Calculated properties

r2SCAN meta-GGA predicts that amorphous Ru46W28N26 with one Ru atom replaced by Al (averaged over the different sites) (remark: not checked against measurements; a learned potential made the glass; only 2 sites gave a value) has an energy of substitution with Al and Ru chemical potentials taken from the bulk elements of -1.26 eV.
RPBE on rescaled rev-vdW-DF2 geometries gives the Si-terminated CoSi2(111) slab with H substituted at one Si site 6.1 Å below the surface (H sits at the side of the vacancy, whose formation is included) (remark: the same calculation in rev-vdW-DF2 missed its lab check on pure metals; the thin clean slab is slightly more stable with its upper planes slid) a substitution energy (H taken from gaseous ½ H2, Si returned to solid Si) of 2.10 eV.
r2SCAN+rVV10 on rescaled rev-vdW-DF2 geometries predicts that Mo substituting for one Ru atom in the first layer of the Ru(10-11) surface (remark: the same calculation in rev-vdW-DF2 missed its lab check on pure metals) has a substitution energy E_sub (Mo on the Ru site, elemental solid reference states) of -0.17 eV and an E_segr from a like site at 4.4 Å depth to this site (negative if exothermic) of 0.09 eV.
r2SCAN+rVV10 on rescaled rev-vdW-DF2 geometries gives As-substituted hexagonal MoSi2(10-11) (one Mo site, 4.6 Å below the Si-terminated surface) (remark: the same calculation in rev-vdW-DF2 missed its lab check on pure metals) a ΔE_sub (As from AsH3(g) − 3/2 H2(g), Mo to Mo(s)) of 4.59 eV.
rev-vdW-DF2 gives Si-terminated IrSi(011) with one Si atom in the surface plane replaced by F (lattice parameters b < a < c, F moves off the lattice site on relaxation) (remark: this method missed its lab check on pure metals; metastable, as a structure with a displaced host atom lies lower) an E_sub (F from HF(g) − ½H2(g), Si to Si(s)) of 2.45 eV and an E_segr from a like site at 4.5 Å depth to this site (negative if exothermic) of -1.92 eV.
rev-vdW-DF2 gives substitutional S at the Cu site 3.5 Å below the Al-terminated θ-CuAl2(001) surface (off-site relaxation of S) (remark: this method missed its lab check on pure metals; a host atom moved far off its site) a reaction energy for substituting S for Cu, consuming H2S(g) and releasing H2(g) and Cu(s) of 1.12 eV.
r2SCAN+rVV10 on rescaled rev-vdW-DF2 geometries predicts that As substituting for one Pt atom in the first layer of the Pt(111) surface (remark: the same calculation in rev-vdW-DF2 missed its lab check on pure metals) has a ΔE_sub (As from AsH3(g) − 3/2 H2(g), Pt to Pt(s)) of -1.52 eV and an E_segr from a like site at 4.6 Å depth to this site (negative if exothermic) of -0.89 eV.
BEEF-vdW on rescaled rev-vdW-DF2 geometries gives the Mo_Zr defect 1.1 Å beneath the Si-terminated (021) surface of ZrSi2 (axes c < a < b) (remark: the same calculation in rev-vdW-DF2 missed its lab check on pure metals) a substitution energy E_sub (Mo on the Zr site, elemental solid reference states) of 1.19 eV and an E_segr from a like site at 4.6 Å depth to this site (negative if exothermic) of -0.56 eV.
BEEF-vdW on rescaled rev-vdW-DF2 geometries gives Si-terminated NbSi2(10-12) with one Si atom in the surface plane replaced by Ru (off-site relaxation of Ru) (remark: the same calculation in rev-vdW-DF2 missed its lab check on pure metals) a substitution energy E_sub (Ru on the Si site, elemental solid reference states) of 1.69 eV and an E_segr from a like site at 4.1 Å depth to this site (negative if exothermic) of -0.15 eV.
rev-vdW-DF2 gives substitutional P at a site 2.5 Å below the Cu(110) surface (remark: this method missed its lab check on pure metals) a ΔE_sub (P from PH3(g) − 3/2 H2(g), Cu to Cu(s)) of -0.10 eV and an E_segr from a like site at 3.7 Å depth to this site (negative if exothermic) of 0.02 eV.
r2SCAN+rVV10 on rescaled rev-vdW-DF2 geometries predicts that Ti_Ir in the first atomic plane of stepped Ir(211) (remark: the same calculation in rev-vdW-DF2 missed its lab check on pure metals) has a substitution energy E_sub (Ti on the Ir site, elemental solid reference states) of -2.68 eV and an E_segr from a like site at 4.6 Å depth to this site (negative if exothermic) of 0.03 eV.
rev-vdW-DF2 predicts that substitutional S at a top-layer Al site of the Al/Rh-terminated RhAl(110) surface (off-site relaxation of S) (remark: this method missed its lab check on pure metals) has a reaction energy for substituting S for Al, consuming H2S(g) and releasing H2(g) and Al(s) of 0.97 eV and an E_segr from a like site at 4.3 Å depth to this site (negative if exothermic) of -2.68 eV.